We ran DFT-PBEsol on CsCl-type AgSc (+1% biaxial strain in the (001) plane) and found that its lowest optical phonon at the zone centre (negative if imaginary) is 171.2 cm⁻¹.
When Bi3S4 [R-3m] is calculated with rVV10, the lowest optical phonon at the zone centre (negative if imaginary) is 32.28 cm⁻¹.
When Ti5AlC2 [P-6m2, hexagonal] is calculated with PET-OMAD-S (machine-learned potential), the lowest optical phonon at the zone centre (negative if imaginary) is 75.26 cm⁻¹.
When ordered In0.625Ga0.375Te0.5Se0.5 [P3m1, trigonal] is calculated with MACE-MPA-0+D3(BJ) (machine-learned potential), the lowest optical phonon at the zone centre (negative if imaginary) is 10.81 cm⁻¹.
We ran EAM (force field) on Fe5CoNi6 [Cmmm] and found that its lowest optical phonon at the zone centre (negative if imaginary) is 143.8 cm⁻¹.
We ran PET-OMat-S (machine-learned potential) on CrZn3 [I4/mmm, tetragonal] and found that its lowest optical phonon at the zone centre (negative if imaginary) is 102.0 cm⁻¹.
When Na2SnI4 [Cmmm] is calculated with WC, the lowest optical phonon at the zone centre (negative if imaginary) is 33.87 cm⁻¹.
When TaNb2Cu2Al7 [Cm, monoclinic] is calculated with SevenNet-0 (machine-learned potential), the lowest optical phonon at the zone centre (negative if imaginary) is 75.81 cm⁻¹.
When SrPbCo4C4 [I422, tetragonal] is calculated with MACE-MPA-0 (machine-learned potential), the lowest optical phonon at the zone centre (negative if imaginary) is -26.88 cm⁻¹.
We ran MACE-MPA-0 (machine-learned potential) on CoNiGeSi3 [R3m, rhombohedral] and found that its lowest optical phonon at the zone centre (negative if imaginary) is 85.57 cm⁻¹.
We ran DFT-PBEsol on ordered Ta0.5Nb0.5C [P-6m2, hexagonal] and found that its lowest optical phonon at the zone centre (negative if imaginary) is 159.8 cm⁻¹.
We ran PET-OMat-S (machine-learned potential) on Ni3FePt4 [P4/mmm, tetragonal] and found that its lowest optical phonon at the zone centre (negative if imaginary) is 53.00 cm⁻¹.
We ran PET-OMat-S (machine-learned potential) on Nb7W5 [Cmmm, orthorhombic] and found that its lowest optical phonon at the zone centre (negative if imaginary) is 67.87 cm⁻¹.
When CdTaNi2 [P4/mmm, tetragonal] is calculated with SevenNet-l3i5 (machine-learned potential), the lowest optical phonon at the zone centre (negative if imaginary) is 66.46 cm⁻¹.
When Hg3ZnSe3Te [Pmm2] is calculated with DFT (r2SCAN), the lowest optical phonon at the zone centre (negative if imaginary) is 15.41 cm⁻¹.
We ran SevenNet-l3i5+D3(BJ) (machine-learned potential) on HfSn4Se10 [P-3m1, trigonal] and found that its lowest optical phonon at the zone centre (negative if imaginary) is 12.96 cm⁻¹.